Simulation summary

r²SCAN+D3(BJ) predicts that ilmenite LiNbO3(10-11) (17.3 Å thick layer) has a surface energy σ of 1.1 J m⁻².
DFT (PBE) gives Ag7AuZn8 (Pm-3m, No. 221) a density of 9.485 g/cm³, a mean distance to the closest neighbouring atom of 2.753 Å, a lattice parameter a of 6.368 Å, an Ag–neighbour distance averaged over the 8 closest atoms of 2.759 Å and an Au–neighbour distance averaged over the 8 closest atoms of 2.748 Å.